Calculated properties

Crystal, Space group, System, Theory, Remark, Result
ThAs2(001) surface, "P4/nmm, No. 129", -, RPBE, -, RPBE adsorption energy of H -0.23 eV; energy of adsorption of CO (GGA-RPBE) -0.35 eV; relative adsorption energy E_ad(H) − E_ad(CO) at the RPBE level 0.12 eV
Hf2Nb3C4(31-2) surface, "C2/m, No. 12", -, RPBE, -, RPBE adsorption energy of H -0.65 eV; RPBE adsorption energy of N -2.15 eV; RPBE adsorption energy difference E_ads(H) − E_ads(N) 1.50 eV
ErAl2Ge2(01-12) surface, "P-3m1, No. 164", -, RPBE, -, RPBE adsorption energy of H -0.43 eV
GdRu2P2, I4/mmm, (001) surface, RPBE, -, RPBE adsorption energy of H -0.32 eV; energy of adsorption of CH3 (GGA-RPBE) 0.52 eV; relative adsorption energy E_ad(H) − E_ad(CH3) at the RPBE level -0.84 eV
ErGa2Al2(103) surface, "I4/mmm, No. 139", -, RPBE, -, RPBE adsorption energy of H 0.07 eV; RPBE adsorption energy of N -0.17 eV; RPBE adsorption energy difference E_ads(H) − E_ads(N) 0.24 eV
MnCo4ZnGe2(100) surface, "P4/mmm, No. 123", -, RPBE, -, RPBE adsorption energy of H -0.72 eV; RPBE adsorption energy of N -0.91 eV; RPBE adsorption energy difference E_ads(H) − E_ads(N) 0.19 eV
La2NiCuGa6, P4mm, (112) surface, RPBE, -, RPBE adsorption energy of H -0.28 eV
Hf3Mo2C4(10-17) surface, "R-3m, No. 166", -, RPBE, -, RPBE adsorption energy of H -0.67 eV
RhGeAs(110) surface, "Pmn21, No. 31", -, RPBE, -, RPBE adsorption energy of H -0.11 eV
V4GaGe3(001) surface, "I4/mcm, No. 140", -, RPBE, relaxed again to a volume 9% larger than its try's, RPBE adsorption energy of H -0.38 eV; RPBE adsorption energy of N -1.08 eV; RPBE adsorption energy difference E_ads(H) − E_ads(N) 0.71 eV
C49 ZrSi2(010) surface, -, -, RPBE, -, RPBE adsorption energy of H -0.18 eV; RPBE adsorption energy of N -0.53 eV; RPBE adsorption energy difference E_ads(H) − E_ads(N) 0.35 eV
Pd4InGaAl2(100) surface, "P21, No. 4", -, RPBE, -, RPBE adsorption energy of H 0.34 eV; energy of adsorption of CO (GGA-RPBE) -0.54 eV; relative adsorption energy E_ad(H) − E_ad(CO) at the RPBE level 0.88 eV
NiAs2(001) surface, "Pbca, No. 61", -, RPBE, -, RPBE adsorption energy of H 0.27 eV
Rh2GeSb, P21/c, (100) surface, RPBE, -, RPBE adsorption energy of H -0.07 eV; energy of adsorption of CH3 (GGA-RPBE) 0.89 eV; relative adsorption energy E_ad(H) − E_ad(CH3) at the RPBE level -0.96 eV
ThNi2Ge2(103) surface, "I4/mmm, No. 139", -, RPBE, -, RPBE adsorption energy of H 0.01 eV; energy of adsorption of CO (GGA-RPBE) -1.08 eV; relative adsorption energy E_ad(H) − E_ad(CO) at the RPBE level 1.09 eV
NbRhSb(100) surface, "Pnma, No. 62", -, RPBE, -, RPBE adsorption energy of H -0.23 eV; energy of adsorption of CH3 (GGA-RPBE) 0.68 eV; relative adsorption energy E_ad(H) − E_ad(CH3) at the RPBE level -0.91 eV
NdNi2Sn2(001) surface, "P4/nmm, No. 129", -, RPBE, -, RPBE adsorption energy of H -0.04 eV; energy of adsorption of CH3 (GGA-RPBE) 0.75 eV; relative adsorption energy E_ad(H) − E_ad(CH3) at the RPBE level -0.79 eV
MgRhSi(101) surface, "Pnma, No. 62", -, RPBE, -, RPBE adsorption energy of H -0.39 eV; energy of adsorption of CO (GGA-RPBE) -1.27 eV; relative adsorption energy E_ad(H) − E_ad(CO) at the RPBE level 0.88 eV
LaCoGe, P4/nmm, (100) surface, RPBE, -, RPBE adsorption energy of H -0.50 eV; RPBE adsorption energy of N -0.90 eV; RPBE adsorption energy difference E_ads(H) − E_ads(N) 0.41 eV
L10 PdZn(110) surface, -, -, RPBE, -, RPBE adsorption energy of H -0.03 eV
UGaSi(011) surface, "Imma, No. 74", -, RPBE, -, RPBE adsorption energy of H -0.21 eV; energy of adsorption of CO (GGA-RPBE) -1.76 eV; relative adsorption energy E_ad(H) − E_ad(CO) at the RPBE level 1.55 eV
Ni2RuZnGa2(131) surface, "Cmmm, No. 65", -, RPBE, -, RPBE adsorption energy of H -0.49 eV; energy of adsorption of CH3 (GGA-RPBE) 0.86 eV; relative adsorption energy E_ad(H) − E_ad(CH3) at the RPBE level -1.35 eV
NiP, Cmc21, (100) surface, RPBE, -, RPBE adsorption energy of H -0.04 eV; energy of adsorption of CH3 (GGA-RPBE) 0.71 eV; relative adsorption energy E_ad(H) − E_ad(CH3) at the RPBE level -0.75 eV
Nb3Ni20B6, Fm-3m, (111) surface, RPBE, -, RPBE adsorption energy of H -0.69 eV; energy of adsorption of CH3 (GGA-RPBE) 0.50 eV; relative adsorption energy E_ad(H) − E_ad(CH3) at the RPBE level -1.19 eV
MgCuSi, P4/nmm, (001) surface, RPBE, -, RPBE adsorption energy of H -0.19 eV; energy of adsorption of CH3 (GGA-RPBE) 0.83 eV; relative adsorption energy E_ad(H) − E_ad(CH3) at the RPBE level -1.02 eV
Y2NiCu(110) surface, "Fm-3m, No. 225", -, RPBE, -, RPBE adsorption energy of H -0.62 eV
FeCoGeAs(100) surface, "P21/c, No. 14", -, RPBE, -, RPBE adsorption energy of H -0.11 eV; RPBE adsorption energy of O 0.79 eV; RPBE adsorption energy difference E_ads(H) − E_ads(O) -0.89 eV
Cu7Ga(111) surface, "Fm-3m, No. 225", -, RPBE, relaxed again to a volume 8% larger than its try's, RPBE adsorption energy of H -0.12 eV; energy of adsorption of CH3 (GGA-RPBE) 1.25 eV; relative adsorption energy E_ad(H) − E_ad(CH3) at the RPBE level -1.37 eV
Mg4Rh7P6(111) surface, "Im-3m, No. 229", -, RPBE, -, RPBE adsorption energy of H -0.19 eV; RPBE adsorption energy of O 0.19 eV; RPBE adsorption energy difference E_ads(H) − E_ads(O) -0.38 eV
Rh3Zn2Ge(100) surface, "Cmmm, No. 65", -, RPBE, -, RPBE adsorption energy of H -0.25 eV; energy of adsorption of CH3 (GGA-RPBE) 1.11 eV; relative adsorption energy E_ad(H) − E_ad(CH3) at the RPBE level -1.36 eV
1T-NiTe2(0001) surface, -, -, RPBE, -, RPBE adsorption energy of H 0.62 eV; energy of adsorption of CO (GGA-RPBE) -0.01 eV; relative adsorption energy E_ad(H) − E_ad(CO) at the RPBE level 0.63 eV
Mn4Cu3As4(100) surface, "P-42m, No. 111", -, RPBE, -, RPBE adsorption energy of H 0.01 eV; energy of adsorption of CH3 (GGA-RPBE) 0.96 eV; relative adsorption energy E_ad(H) − E_ad(CH3) at the RPBE level -0.95 eV